Computed values

1. Ta<sub>7</sub>Al (Pm-3, #200): DFT-r2SCAN calculated density 15.05 g/cc, cohesive energy E<sub>c</sub> 7.51 eV atom⁻¹, electronic density of states at the Fermi level N(E<sub>F</sub>) 0.707 per eV per atom
2. Ti<sub>3</sub>H<sub>2</sub> (Immm, #71): DFT-r2SCAN calculated density 4.23 g/cc, energy above the convex hull of competing phases 56 meV atom⁻¹, cohesive energy E<sub>c</sub> 4.02 eV atom⁻¹, electronic density of states at the Fermi level N(E<sub>F</sub>) 0.77 per eV per atom
3. ordered CdSiSb<sub>1.5</sub>P<sub>0.5</sub> (C2, #5): DFT-r2SCAN calculated density 5.06 g/cc, energy above the convex hull of competing phases 71 meV atom⁻¹, cohesive energy E<sub>c</sub> 2.85 eV atom⁻¹
4. Na<sub>2</sub>Pb<sub>3</sub>S<sub>4</sub> (R-3m, #166): optB86b-vdW calculated density 5.82 g/cc, energy above the convex hull of competing phases 23 meV atom⁻¹
5. Pd<sub>8</sub>C (Fm-3m, #225), no spin: DFT-r2SCAN calculated density 11.22 g/cc, cohesive energy E<sub>c</sub> 4.43 eV atom⁻¹, electronic density of states at the Fermi level N(E<sub>F</sub>) 0.613 per eV per atom
6. Re<sub>2</sub>B<sub>3</sub> (P6<sub>3</sub>/mmc, #194): DFT-r2SCAN calculated density 13.90 g/cc, energy above the convex hull of competing phases 13 meV atom⁻¹, cohesive energy E<sub>c</sub> 7.06 eV atom⁻¹, electronic density of states at the Fermi level N(E<sub>F</sub>) 0.29 per eV per atom
7. AgCr(SO<sub>4</sub>)<sub>2</sub> (C2/m, #12): DFT-r2SCAN calculated density 3.91 g/cc, energy above the convex hull of competing phases -2 meV atom⁻¹, cohesive energy E<sub>c</sub> 4.43 eV atom⁻¹
8. ScTi<sub>2</sub>VC<sub>4</sub> (Cmmm, #65): DFT-r2SCAN calculated density 4.84 g/cc, energy above the convex hull of competing phases 49 meV atom⁻¹, cohesive energy E<sub>c</sub> 6.83 eV atom⁻¹, electronic density of states at the Fermi level N(E<sub>F</sub>) 0.15 per eV per atom
9. W<sub>3</sub>Si<sub>4</sub> (I4/mmm, #139): DFT (LDA) calculated density 11.71 g/cc, energy above the convex hull of competing phases -7 meV atom⁻¹, electronic density of states at the Fermi level N(E<sub>F</sub>) 0.15 per eV per atom
10. Ag2CdGeTeSe3 (Cm): r2SCAN+rVV10 calculated density 5.84 g/cc, energy above the convex hull of competing phases 40 meV atom⁻¹, cohesive energy E<sub>c</sub> 3.08 eV atom⁻¹
11. Pd<sub>16</sub>AuSe<sub>31</sub> (P1, #1): DFT-r2SCAN calculated density 7.25 g/cc, energy above the convex hull of competing phases 31 meV atom⁻¹, cohesive energy E<sub>c</sub> 3.36 eV atom⁻¹, electronic density of states at the Fermi level N(E<sub>F</sub>) 0.21 per eV per atom
12. FeIr7 (P4/mmm): DFT-r2SCAN calculated density 20.77 g/cc, energy above the convex hull of competing phases 18 meV atom⁻¹, cohesive energy E<sub>c</sub> 6.87 eV atom⁻¹, electronic density of states at the Fermi level N(E<sub>F</sub>) 0.74 per eV per atom
13. Sc<sub>5</sub>S<sub>7</sub> (C2/m, #12): DFT-r2SCAN calculated density 3.22 g/cc, energy above the convex hull of competing phases 51 meV atom⁻¹, cohesive energy E<sub>c</sub> 5.55 eV atom⁻¹, electronic density of states at the Fermi level N(E<sub>F</sub>) 0.17 per eV per atom
14. Hf4PdC3 (P63/mmc): DFT-r2SCAN calculated density 12.62 g/cc, energy above the convex hull of competing phases 51 meV atom⁻¹, cohesive energy E<sub>c</sub> 7.51 eV atom⁻¹, electronic density of states at the Fermi level N(E<sub>F</sub>) 0.37 per eV per atom
15. InAsO<sub>3</sub> (Pnma, #62): DFT-r2SCAN calculated density 6.30 g/cc, energy above the convex hull of competing phases 43 meV atom⁻¹, cohesive energy E<sub>c</sub> 4.27 eV atom⁻¹
16. Sr<sub>3</sub>GaGe<sub>3</sub> (C2/m, #12): r2SCAN+rVV10 calculated density 4.94 g/cc, energy above the convex hull of competing phases 50 meV atom⁻¹, cohesive energy E<sub>c</sub> 3.66 eV atom⁻¹, electronic density of states at the Fermi level N(E<sub>F</sub>) 0.24 per eV per atom